DFT results

rhombohedral BaGeAs2O6 (R-3); HSE06 hybrid DFT; atomic volume: 14 Å^3/atom
MnCoIr4Al2 (P4/mmm); r2SCAN meta-GGA; atomic volume: 13 Å^3/atom
Ni2B (Fddd); r2SCAN meta-GGA; shear elastic modulus: 107 GPa; Young's modulus E: 285 GPa
tetragonal lutetium magnesium hafnium nitride (LuMgHf2N4) (I-4m2); r2SCAN meta-GGA; K0: 225 GPa
Hg3V2O6 (C2/m); r2SCAN meta-GGA; atomic volume: 18 Å^3/atom
monoclinic zinc antimonide (Zn13Sb10) (C2), temperature: 600, bands: hse06, doping: 19; Boltzmann transport at a constant relaxation time (r²SCAN's bands fitted to HSE06's, with spin-orbit coupling); S (p = 10¹⁹ cm⁻³, T = 600 K, constant τ): 356 μV/K; conductivity effective mass m*c for 10¹⁹ cm⁻³ p-type doping at 600 K: 0.47 mₑ; Nv*K* (p-type, 10¹⁹ cm⁻³, 600 K): 2.2; p-type PF_max (600 K, τ = 10 fs): 20.9 μW/(cm K²); maximum p-type power factor along the best axis at 600 K (τ = 10 fs): 31.2 μW/(cm K²); thermoelectric power factor (PF) anisotropy ratio, best/worst axis, with hole doping optimised for the best axis (T = 600 K): 2.1
NaW2N3 (R-3m); r2SCAN meta-GGA; D_calc: 11.41 g cm⁻³; cohesion energy: 5.81 eV atom⁻¹; total density of states (TDOS) at EF: 0.20 per eV per atom
trigonal Hf5C4Cl2 (P-3m1); r2SCAN meta-GGA; formation energy: -1.3 eV atom⁻¹
monoclinic barium vanadium oxide (BaV4O9) (P2/c); Boltzmann equation in r²SCAN+U (remark: without scattering by spins); ratio of the largest to the smallest principal lattice thermal conductivity at 300 K in r2SCAN with a Hubbard U correction: 2.4; smallest eigenvalue of the κ_lat tensor (r2SCAN+U, T = 300 K): 1.86 W m⁻¹ K⁻¹; orientation-averaged phonon thermal conductivity at T = 300 K from r²SCAN+U Boltzmann transport calculations: 3.58 W m⁻¹ K⁻¹
cubic iron oxide (Fe5O8) (F-43m); r2SCAN meta-GGA; atomic volume: 11 Å^3/atom
rhombohedral palladium hydride (Pd2H3) (R-3c), (10-14)-oriented surface; r2SCAN meta-GGA; surface energy: 0.3 J/m2
cubic Sc-Ir-Zn compound Sc2IrZn (Fm-3m); phonons alone in r²SCAN, at 300 K; r2SCAN electron mean free path at 300 K: 7.0 nm
tetragonal Fe-Rh compound Fe3Rh2 (I4/mmm), start: r²SCAN; G₀W₀@r²SCAN; hot-electron lifetime at 2 eV (G0W0): 2.7 fs; mean free path for inelastic scattering of 2 eV electrons at the G0W0 level: 0.8 nm; hot-hole lifetime at 2 eV (G0W0): 8.1 fs; hole λ_inel (2 eV, G₀W₀): 2.0 nm; mean free path for inelastic scattering of 5 eV electrons at the G0W0 level: 1.2 nm; G₀W₀ majority-to-minority electron IMFP ratio λ↑/λ↓ at 2 eV: 37.3
trigonal MgCd4Ge2Te4Se3 (P3m1); r²SCAN+rVV10; D_calc: 5.52 g cm⁻³; cohesion energy: 2.93 eV atom⁻¹
tetragonal Re-Os-Al compound Re2OsAl2 (I4/mmm); r2SCAN meta-GGA; atomic volume: 14 Å^3/atom
triclinic C17H50Br (P1); r²SCAN+rVV10 (remark: the magnetic order is undecided); site magnetic moment (max.): 0.41 μB; μ_0M_s: 0.01 T; magnitude of the spin polarization at the Fermi level: 56 %
HfMoC2 (R-3m); r2SCAN meta-GGA; formation energy: -0.5 eV atom⁻¹
orthorhombic indium aluminum bismuth antimonide (InAl2BiSb2) (Imm2), (001)-oriented surface; r²SCAN+rVV10; surface energy: 0.7 J/m2
monoclinic CoGe (C2/m); phonons alone in r²SCAN, at 300 K; electron MFP at 300 K (r²SCAN, incl. SOC correction if any): 8.0 nm; phonon contribution to the electrical resistivity at 300 K: 14.64 μΩ cm; vs measured: CoGe (phase not stated): resistivity = 220 μΩ cm (300 K, approximate value, undoped)
tetragonal Pd-Hg-Tl compound PdHgTl2 (P4_2/mnm); r2SCAN meta-GGA; formation energy: -0.1 eV atom⁻¹
zinc-blende AlSb; r2SCAN meta-GGA; κ_lat along the a axis at 300 K from the phonon Boltzmann equation in r2SCAN: 61.35 W m⁻¹ K⁻¹; b-axis κl at T = 300 K obtained by solving the BTE with the r²SCAN functional: 61.35 W m⁻¹ K⁻¹; phonon thermal conductivity along the c axis at 300 K from r2SCAN Boltzmann transport calculations: 61.35 W m⁻¹ K⁻¹; Λ50 at 300 K (phonon BTE, r2SCAN): 345.5 nm; isotopically pure average lattice thermal conductivity at 300 K (r2SCAN, BTE): 64.86 W m⁻¹ K⁻¹; 4ph scattering rate Γ_4ph normalised by the total rate for heat-carrying modes at 300 K (BTE with r2SCAN force constants): 23.8 %; vs measured: thermal conductivity = 0.56 W/(cm K) (zincblende, polycrystal, 300 K, large grain), thermal conductivity = 60 W/(m K) (sphalerite, 300 K)
LiNbO3-type MgTiO3; r²SCAN+U; D_calc: 3.91 g cm⁻³; vs measured: MgTiO3 (hexagonal, R-3): density = 4 g/cm³ (approximate)
hexagonal Hf-Be-Sn compound HfBeSn (P-6m2); optB86b-vdW; formation energy: -0.1 eV atom⁻¹
rhombohedral thallium indium selenide (TlInSe2) (R-3m); HSE06 hybrid DFT; calculated direct band gap: 1.09 eV; vs measured: TlInSe2 (TlSe type, I4/mcm): smallest direct gap = 1.36 eV (single crystal, forbidden direct transition fit, optical absorption)
gamma-CuI (F-43m), (211)-oriented surface; r²SCAN+rVV10; surface energy: 0.3 J/m2
CO2-I; HSE06+D3; calculated energy gap: 8.6 eV
triclinic Ti2P4O13S (P1); r²SCAN+rVV10; formation energy: -2.5 eV atom⁻¹
hexagonal scandium niobium indium carbide (Sc2Nb2InC3) (P6_3/mmc), spin-orbit: if heavy; phonons alone in r²SCAN, at 300 K; ρph(300 K) from r2SCAN with any SOC correction: 23.86 μΩ cm; electron MFP at 300 K (r²SCAN, incl. SOC correction if any): 8.9 nm
orthorhombic Cu3VSeS3 (Pmn2_1); r²SCAN+rVV10; magnetic moment: 0.0 μB/atom
Sc2OS (R3m); r2SCAN meta-GGA; K0: 132 GPa
orthorhombic RbAsOF2 (P2_12_12_1); r2SCAN meta-GGA; K0: 23 GPa
tetragonal TiGeO4 (I4_1md); HSE06 hybrid DFT; calculated direct band gap: 3.20 eV; D_calc: 5.21 g cm⁻³